Calculated properties

stannite Cu2CdSiTe4 [I-42m], Cd-site Ge (GeCd), 1 in every 4 substituted | SG4 | calculated energy gap between occupied and unoccupied states: 0.000 eV
Ga7AlSe7S [P3m1], neutral antisite Ga on the Se sublattice (GaSe) (site 6 of 7), 48-atom simulation cell | HSE06+D3(BJ) | calculated energy gap between occupied and unoccupied states: 0.000 eV
Ga5AlAs3Sb3 [Pm], Ga-site Ge (GeGa) (site 3 of 5), 1 in every 10 substituted | r2SCAN | calculated energy gap between occupied and unoccupied states: 0.000 eV
PbSn3Te4 [Cmmm] | r2SCAN | calculated energy gap between occupied and unoccupied states: 0.178 eV
ordered Sn0.375Ge0.3125Si0.3125 [P3m1], Ge-site As (AsGe) (site 3 of 5), 1 in every 15 substituted | r2SCAN | calculated energy gap between occupied and unoccupied states: 0.000 eV
CaCrF6 [R-3] | r²SCANh | calculated energy gap between occupied and unoccupied states: 2.236 eV | largest atomic spin magnetic moment: 1.741 μB
Y4Ru6SiGe9 [P-1], near pair | r2SCAN | calculated energy gap between occupied and unoccupied states: 0.000 eV
TiRhCuSn [F-43m], neutral vacant Cu site (VCu), 32-atom simulation cell | vdW-DF-C09 | calculated energy gap between occupied and unoccupied states: 0.000 eV
CsLi2H6N3 [Cmcm], N-site Ge (GeN) (5-fold site), 1 in every 12 substituted | PBEsol | calculated energy gap between occupied and unoccupied states: 0.742 eV
rock-salt PbSe [Fm-3m], Te substituting for Pb, 1 in 16 | PBEsol | calculated energy gap between occupied and unoccupied states: 0.000 eV
alpha-copper(II) pyroarsenate, O-site N (NO) (site 1 of 4), 1 in every 28 substituted | HSE06 (remark: not the ground state) | calculated energy gap between occupied and unoccupied states: 2.231 eV | cell spin magnetic moment: 9 μB | largest atomic spin magnetic moment: 0.803 μB
Ga8P3As2Sb3 [P3m1], Sn substituting for Ga (next to 1 P and 3 Sb), 1 in 24 | PBEsol | calculated energy gap between occupied and unoccupied states: 0.000 eV
Ga2Al2P3Sb [Amm2], neutral P vacancy (site 2 of 2), 32-atom cell | HSE06 (remark: doubtful: a hybrid seldom loses a moment, so this one has probably kept a false state from its start) | calculated energy gap between occupied and unoccupied states: 0.000 eV | cell spin magnetic moment: 0.000 μB | largest atomic spin magnetic moment: 0.000 μB
SnGe7 [P-4m2], Ga substituting for Sn, 1 in 4 | optB88-vdW | calculated energy gap between occupied and unoccupied states: 0.000 eV
ZrPtS3Se [P3m1], Sb substituting for S (site 3 of 3), 1 in 12 | r²SCAN+D3(BJ) | calculated energy gap between occupied and unoccupied states: 0.000 eV
RuAl2 [I4/mmm], Ru-site Pd (PdRu), 1 in every 16 substituted | PBEsol | calculated energy gap between occupied and unoccupied states: 0.000 eV
In5GaAs2Sb4 [P1], As-site Ge (GeAs), 1 in every 6 substituted | r2SCAN | calculated energy gap between occupied and unoccupied states: 0.000 eV
ScIn4GaN6 [P3], neutral vacant In site (VIn) (site 1 of 2), 36-atom simulation cell | PBEsol | calculated energy gap between occupied and unoccupied states: 0.000 eV
LaNbO4 [P21], neutral La vacancy, 24-atom cell | LDA | calculated energy gap between occupied and unoccupied states: 0.249 eV
In7GaAs6Sb2 [Pm], In-site Hg (HgIn) (site 4 of 7), 7.14% Hg-doped | WC | calculated energy gap between occupied and unoccupied states: 0.000 eV
Mg2RhBiO6 [R3], neutral interstitial Bi (Bi_i), 40-atom simulation cell | HSE06 (remark: doubtful: a missing or small moment may come from starting with too little spin, or none) | calculated energy gap between occupied and unoccupied states: 0.000 eV
Hg2Zn4SeTe5 [P3m1] | AM05 | calculated energy gap between occupied and unoccupied states: 0.000 eV
Cs2TlCl5 [I4mm], neutral Cl vacancy (1-fold site), 32-atom cell | DSH | calculated energy gap between occupied and unoccupied states: 2.939 eV | cell spin magnetic moment: 1 μB | largest atomic spin magnetic moment: 0.338 μB
Mg2IrInO6 [R3], Ir-site Ni (NiIr), 1 in every 4 substituted | LC-ωPBE (remark: not the ground state) | calculated energy gap between occupied and unoccupied states: 0.000 eV | cell spin magnetic moment: 7 μB | largest atomic spin magnetic moment: 1.266 μB
ilmenite-type zinc metastannate [R-3], Zn-site Co (CoZn), 25% Co-doped | PBEsol+SOC | calculated energy gap between occupied and unoccupied states: 0.000 eV
In3AlP2Sb2 [P1], Al-site Si (SiAl) (next to 3 P and 1 Sb), 1 in every 4 substituted | r2SCAN | calculated energy gap between occupied and unoccupied states: 0.000 eV
Ge3Si [P21/m], neutral Si-on-Ge antisite (site 1 of 3), under +2% of biaxial strain in the (001) plane ({10-10} on the underlying hexagonal axes), 32-atom cell | PBEsol | calculated energy gap between occupied and unoccupied states: 0.000 eV
copper(I) tetracyanoborate (CuBC4N4) [P-43m], Cu-site Zr (ZrCu), 1 in every 4 substituted | r²SCAN+rVV10 (remark: doubtful: the run may have ended in a false, metastable or unconverged electronic or spin state) | calculated energy gap between occupied and unoccupied states: 0.000 eV
In5AlP2As4 [P3m1], In-site Ti (TiIn) (site 2 of 5), 20% Ti-doped | r²SCAN+D3(BJ) | calculated energy gap between occupied and unoccupied states: 0.000 eV
Ag2ZnSiO4 [Pc], Si-site Cr (CrSi), 1 in every 4 substituted | HSE06 | calculated energy gap between occupied and unoccupied states: 1.571 eV | cell spin magnetic moment: 2 μB | largest atomic spin magnetic moment: 1.649 μB
CuGaSi2O6 [R3] | HSE06 | calculated energy gap between occupied and unoccupied states: 2.435 eV
YCuO3 [Pbcm], Cu-site Hg (HgCu), 1 in every 8 substituted | LDA+U | calculated energy gap between occupied and unoccupied states: 0.232 eV